DFT results

Within PBEsol on HSE06 geometries, an O vacancy (charge 0; 4.3 Å into the amorphous SiO2 from the interface at the C face (000-1) of 4H-SiC; nearest its centre are Si at 1.3 Å, Si at 1.3 Å and O at 2.3 Å) in a stack of SiO₂ on the {0001} faces of 4H-SiC (remark: atoms' shifts narrowly missed their lab check; one small model of the interface) is found to have an initial-state Si 2p binding energy shift due to the defect, for a single atom 3.7 Å from the defect centre of 0.08 eV, an initial-state O 1s binding energy shift due to the defect, for a single atom 3.9 Å from the defect centre of -0.08 eV and an initial-state O 1s binding energy shift due to the defect, for a single atom 4.0 Å from the defect centre of 0.01 eV.